Calculated properties

Formula	Space group	Theory	Result
tetragonal Ta2Co2In	P4/mbm	r²SCAN	modulus of rigidity (G) 95 GPa; E 244 GPa
orthorhombic LiNb3Ir3Ga3	Imm2	r²SCAN	magnetization M 0.00 μB per atom
tetragonal FeCoBeSi	P4/nmm	GGA-PBE	atomic volume 9.7 A^3/atom
trigonal ZrTa2Te6	P-31m	r2SCAN+D4	E_exf 18.3 meV/Å²; exfoliation energy excluding the vdW contribution 6.5 meV/Å²